First-principles data

formula	space group	theory	enthalpy of formation [eV per atom]
Sn2In2Te5	P-3m1	r2SCAN+rVV10	-0.33